DFT results

- host-network oxygen near the interface of a-InGa3Zn2O8 covered by a-Al2O3, 3.9 Å into the amorphous InGa3Zn2O8 from interface 2, total charge +1, reaction: O-H → H on another O, sought towards the channel's middle: HSE06 (remark: one path at one site in one model; not checked against measurements) forward reaction barrier 0.18 eV, activation energy of the reverse reaction 0.92 eV, reaction energy -0.73 eV
- gaseous Ni(iPr-dad)2, iPr-dad: 1,4-diisopropyl-1,4-diazabutadiene: PBE0-D3(BJ) permanent dipole moment 0.10 D, HOMO energy -4.38 eV, calculated HOMO-LUMO gap (E_LUMO − E_HOMO) 2.81 eV, zero-point energy 1226.6 kJ mol⁻¹, standard molar entropy S°_m(298 K) 709 J/(mol K)